| Compound | Symmetry | System | Theory | Remark | Result |
|---|---|---|---|---|---|
| Cl-for-O substitution in amorphous In-Zn oxide with 1 In to every 3 Zn | - | O site originally coordinated by two Zn at 1.92 and 2.15 Å and two In at 2.17 and 2.43 Å | r2SCAN meta-GGA | a learned potential made the glass; not checked against measurements; one site in one model; includes a lasting rearrangement of the glass | O vacancy filling energy relative to ½Cl2 (q = 0 empty, q = +1 filled, E_F at the CBM, negative if exothermic) -2.42 eV; O vacancy filling energy relative to ½Cl2 (q = +2 empty, q = +1 filled, E_F at the CBM, negative if exothermic) -1.89 eV |
| Nb_Si defect in the topmost plane of the Si-terminated (021) surface of ZrSi2 | - | cell axes ordered c < a < b | r2SCAN+rVV10 on rescaled rev-vdW-DF2 geometries | the same calculation in rev-vdW-DF2 missed its lab check on pure metals | formation energy of substitutional Nb on the Si site (referenced to the elemental solids) 2.46 eV; energy of the impurity at this site relative to the same kind of site 5.6 Å deep (negative means more stable here) 0.82 eV |
| AlN(0001), with OH on three in four of the top Al atoms and H2O on the rest | - | N atom (bonded to 2 C and Hf) of intact adsorbed Hf(NMe2)4, coverage 1.00 per nm² | r2SCAN ΔSCF on r2SCAN+rVV10 geometries | its lab check passed, but had no case like this; the slab has an unscreened polarization field; the surface is metastable, as it has a lower form; the slab's own field lowers the top's lines by roughly 0.55 eV against the substrate's; at best metastable, as a reacted form is lower | N 1s binding energy (referenced to the vacuum level of the adsorbate-free surface, calibrated to one measured line) 402.06 eV; ΔE_B(N 1s) relative to the substrate line 0.27 eV; initial-state term of ΔE_B(N 1s) relative to the substrate line -0.31 eV |
| 4H-SiC | P63mc | Mg on Si's site next to Mg on Si's site, 4H polytype, charge -1, spin 3/2, on the hexagonal site of Si and the quasi-cubic site of Si, about C1 symmetry, nucleus: Mg with 4 C at 2.05 to 2.17 Å, part of the defect, 2.07 Å from the atom with the most spin | PBEsol on HSE06 geometries | the isotropic part lacks core polarization | isotropic hyperfine constant a(²⁵Mg) 1.24 MHz; ²⁵Mg axial hyperfine parameter b (A∥ = a + 2b) 0.66 MHz |
| non-crystalline In-Zn oxide of metal composition In:Zn = 1:5 | - | O atom (bonded to 2 In and 1 Zn; 3.03 Å from the defect) at an O vacancy (charge 0; the missing O was bonded to 2 In and 2 Zn; nearest metals In at 1.2 Å, Zn at 2.0 Å, In at 2.5 Å, Zn at 2.7 Å and Zn at 3.6 Å) | HSE06 on r2SCAN geometries | such values missed their lab check; a learned potential made the glass | C_Q (e²qQ/h) of ¹⁷O 4.64 MHz |
| gaseous In(OH)(Me-amd)2 | - | name: bis(N,N'-dimethylacetamidinato)(hydroxo)indium | binary-encounter-Bethe (BEB) theory on Hartree-Fock orbitals with an ωB97M-V threshold | not checked against measurements | total electron ionization cross section at 50 eV 30.5 Å²; total electron ionization cross section at 70 eV 33.1 Å²; total electron ionization cross section at 100 eV 32.8 Å²; total electron ionization cross section at 200 eV 26.8 Å²; total electron ionization cross section at 500 eV 16.2 Å²; total electron ionization cross section at 1000 eV 9.92 Å² |
| bare Ir(111) | - | ordered monolayer of the thiol C7H8S (R-SH → RS* + ½ H2, R = benzyl), 3.93 molecules per nm², 2 per cell | optB88-vdW on rev-vdW-DF2 geometries | not checked against measurements; noisy by about 0.05 eV | WF of the uncoated surface 5.78 eV |
| hydrogen interstitial (H_i) in a-In-Sn-Zn-O with In:Sn:Zn = 4:1:1 | - | structure 5, 150 atoms per cell, E_F = E_C, μ = ½E(H2) | r2SCAN meta-GGA | a learned potential made the glass; not checked against measurements; the trap may ionise in a larger cell; includes a lasting rearrangement of the glass | formation energy of a hydroxyl with two nearby trapped electrons at the most stable site in charge state -1 0.25 eV |
| hydrogen substituting for oxygen (H_O) in amorphous InGaZnO4 generated with a cooling rate of 270 K/ps | - | E_F at the CBM, chemical potentials referenced to ½O2 and ½H2 | r2SCAN meta-GGA | a learned potential made the glass; not checked against measurements; some of its traps are shallow in r2SCAN, and may ionise in a larger cell; at some sites another trap is over 1 eV lower | root-mean-square deviation of the formation energy from its site average, charge -1 0.52 eV |
| O-substituted 4H-SiC (P63mc, 6.25% of C atoms replaced, dopant density 3.0×10²¹ cm⁻³) | - | q = 0 dopants repeated periodically, hexagonal site bonded to 4 Si, r2SCAN lattice constants of the undoped host, Cₛ site symmetry, spin-orbit omitted | HSE06 on r2SCAN geometries | not checked against measurements; the structure may be peculiar to so small a cell; another form is close in energy, and other methods may prefer it; the conduction band edge is ill-defined | shift on doping of the fourth-lowest level into which the conduction band edge splits 0.473 eV; spectral-weight fraction of the fourth-lowest CBM-derived level 10 %; shift on doping of the fifth-lowest level into which the conduction band edge splits 0.568 eV; spectral weight of the fifth-lowest level into which the conduction band edge splits 10 % |
| amorphous HfO2 with 6.7 F atoms/nm² | - | surface F atom (bonded to Hf; accepting an H bond from F; 1.5 Å below the adsorbate-free surface's top heavy atom) beside intact adsorbed HF, surface coverage 0.84 nm⁻² | PBEsol ΔSCF on r2SCAN+rVV10 geometries | its lab check passed, but had no case like this; one small patch, and a learned potential made the glass; the surface is metastable, as it has a lower form; at best metastable, as a reacted form is lower; a bond of the surface opens | F 1s binding energy (referenced to the vacuum level of the adsorbate-free surface, calibrated to one measured line) 691.79 eV |
| diffusion of the interstitial N along the coincidence interface of tetragonal WSi2(110) with Ta-terminated WC-type TaN(0001) | - | domain-matched at 4:9 surface unit cells, 0.2° twist, TaN carrying strains of 3.1% and 2.3% | r2SCAN meta-GGA | this method missed its lab check; an idealized interface | E_seg relative to the same defect in bulk WSi2 (negative = bound) -4.47 eV |